First-principles data

polar orthorhombic HfO2 in Pca2_1, H-Ti pair (H_i–Ti_Hf), charge -3, spin 1, about C1 symmetry, nucleus: Hf with 7 O at 2.05 to 2.22 Å, 3.46 Å from the atom with the most spin / r²SCAN on HSE06 geometries (remark: hardly checked against measurements for such a metal; the electron may be partly the host's own; the isotropic part lacks core polarization) / ¹⁷⁷Hf Fermi contact hyperfine interaction: 4.76 MHz / ¹⁷⁷Hf dipolar HFC A_dip (A∥ = A_iso + 2A_dip): -0.17 MHz
amorphous InGaZnO4 with 6.9 OH/nm², band of the bend of OH bonded to Ga and In (the highest in wavenumber of 3 such; one mode per cell) at the reacting site before the step O-H* + O-AlMe2* → (O)2AlMe* + CH4 (earlier: AlMe3 monomer binds at O-H and loses Me as CH4), cell area 1.2 nm² / PBEsol (remark: such values missed their lab check in r2SCAN+rVV10; one small patch, and a learned potential made the glass) / harmonic vibrational frequency: 1040 cm-1
Te1 Zn1, Al substituting for Zn, lowest-energy configuration for each charge state / HSE06 (remark: not checked against measurements) / formation enthalpy change ΔHf of the defect (q = +1, EF = E_VBM) at -1.5% hydrostatic volumetric strain: 28 meV / formation enthalpy change ΔHf of the defect (q = +1, EF = E_VBM) at +1.5% hydrostatic volumetric strain: -26 meV / E_form(ε_biax = -2%) − E_form(ε_biax = 0), (001) plane, q = +1, EF = EV: 94 meV / E_form(ε_biax = +2%) − E_form(ε_biax = 0), (001) plane, q = +1, EF = EV: 65 meV / ΔEf (q = +1, EF = E_VBM) at -1% strain under uniaxial stress along [110]: 56 meV / ΔEf (q = +1, EF = E_VBM) at +1% strain under uniaxial stress along [110]: 17 meV
pristine Al(111), ordered monolayer of the carboxylic acid C7H5F9O2 (R-COOH → RCOO* + ½ H2, R = 1H,1H,2H,2H-perfluorohexyl) / BEEF-vdW on rev-vdW-DF2 geometries (remark: not checked against measurements; a thicker slab binds a little more weakly; a small difference, which magnifies errors) / energy change per molecule added on taking the packing density from 2.42 to 2.90 per nm² (negative if energy is released): -1.8 eV / energy change per molecule added on taking the packing density from 2.90 to 3.63 per nm² (negative if energy is released): -2.5 eV